Simulation summary

Formula & System & Theory & Remark & Electric quadrupole coupling constant C_Q of the O-17 nucleus [MHz] \\
\hline
low-density a-InGaZnO$_{4}$ (ρ = 4.75 g/cm³) & O atom (bonded to 1 In and 2 Zn at 1.90 to 2.08 Å), defect-free, quenched sample 3 & HSE06 on r2SCAN geometries & such values missed their lab check; a learned potential made the glass & 4.00 \\